DFT results

With HSE06 hybrid DFT, we obtain for a substitutional silver impurity at the zirconium site in TiZrPb2O6 (space group R3m, rhombohedral) a r_min(Ag–O), charge state q = +3 of 1.97 Å, an Ag displacement from the ideal lattice site, charge state +3 of 0.32 Å, a r_min(Ag–O), charge state q = -1 of 1.96 Å, an Ag displacement from the ideal lattice site, charge state -1 of 0.19 Å, a r_min(Ag–O), charge state q = -2 of 2.10 Å and an Ag displacement from the ideal lattice site, charge state -2 of 0.11 Å.

With RPBE//rev-vdW-DF2, we obtain for the reaction MoO2Cl2* → MoOCl2* + O* on Mo(110) precovered with 3.6 C2H5 per nm² (1.12 nm² cell) (remark: the layer rearranges into a higher form than its reference, and a lower one may exist; the top lies below the separated reactants or products) a transition-state energy relative to the gas-phase reactant of -2.35 eV and a transition-state destabilisation relative to the clean surface, both energies referenced to the gas (positive = less stable) of 0.45 eV.